DFT results

* polar Pca2_1 HfO2(111) slab between the (0001) faces of two ruthenium electrodes shorted together, 6 cation planes thick, hcp Ru strained to fit the film, abrupt single-domain model, polarization counted from cubic fluorite, with 1/2 O removed for each outermost cation at its top interface, polarized toward the top interface, planes counted from the interface that the polarization points away from: r²SCAN+rVV10 (remark: not checked against measurements) out-of-plane polar cation-anion offset in cation plane 1 0.13 Å, out-of-plane polar cation-anion offset in cation plane 2 0.16 Å, out-of-plane polar cation-anion offset in cation plane 3 0.16 Å, out-of-plane polar cation-anion offset in cation plane 4 0.16 Å, out-of-plane polar cation-anion offset in cation plane 5 0.16 Å
* Au monomer on V(110): RPBE (remark: the same calculation in r2SCAN+rVV10 missed its lab check on barriers; the slab's magnetism may be an artefact) hopping diffusion barrier in the easiest direction 0.261 eV
* SiF* + H* → HF* + Si* on Ir(100): RPBE//rev-vdW-DF2 (remark: not checked against measurements) reaction energy (each species adsorbed separately) 2.02 eV
* Ge_i near the HfO2/SiO2/Si0.75Ge0.25(001) interface (Si0.75Ge0.25 strained to Si), 0.9 Å into the Si0.75Ge0.25 from interface 4, the lower (001) face of Si0.75Ge0.25 against SiO2, bonded to 3 O at charge +2, bonded to 2 Si at charge -1, Fermi level at the VBM of Si0.75Ge0.25, against Ge: r2SCAN meta-GGA (remark: one site in one model; not checked against measurements) formation energy (charge +1) 2.85 eV, formation energy (charge 0) 2.07 eV, formation energy (charge -1) 3.43 eV
* ferroelectric orthorhombic (Pca2_1) ZrO2 (001) film sandwiched between short-circuited SrO-terminated SrVO3(001) electrodes, thickness 8 cation planes, electrode cubic perovskite SrVO3 matched to the film lattice, ideal abrupt monodomain model, polarization measured from the cubic fluorite reference: PBEsol with a finer k-mesh on r²SCAN+rVV10 geometries (remark: the same calculation in HSE06 missed its lab check; the electrode is strained by up to 6.3%; sensitive to spin) electron barrier (interface that the polarization points away from) 1.22 eV, electron barrier (interface that the polarization points toward) 1.81 eV, hole barrier (interface that the polarization points toward) 2.03 eV
* a bilayer of HfSSe (S-Hf-Se from the bottom) on GaSe in AbbA BaC stacking, sites lettered from the bottom, anions in capitals, strained to a common lattice: rev-vdW-DF2 (remark: not checked against measurements; sensitive to the choice of valence shells) interlayer spacing between the facing atomic planes 3.163 Å
* hydrogen interstitial (H_i) in amorphous Sn-Zn oxide with Sn:Zn = 1:1, structure 1, 155 atoms per cell: DD-PBE0 + transition-state theory with r²SCAN prefactors (remark: a learned potential made the glass; the activation energy is too high, to judge by measurements on In-Ga-Zn oxides) log10 of the defect's diffusivity in cm²/s (charge +1, at 100 °C) -20.2, log10 of the defect's diffusivity in cm²/s (charge +1, at 200 °C) -16.2, log10 of the defect's diffusivity in cm²/s (charge +1, at 300 °C) -13.5, log10 of the defect's diffusivity in cm²/s (charge +1, at 400 °C) -11.6
* bare amorphous Al2O3, surface Al atom (bonded to 5 O; 2.4 Å below the adsorbate-free surface's top heavy atom) beside intact adsorbed ZnEt2, coverage 0.90 per nm²: r²SCAN on r²SCAN+rVV10 geometries (remark: one small patch, and a learned potential made the glass; at best metastable, as a reacted form is lower; a bond of the surface opens) Bader charge of Al (ground state) 2.50 e, Bader charge of Al (with the core hole, counting its charge) 2.92 e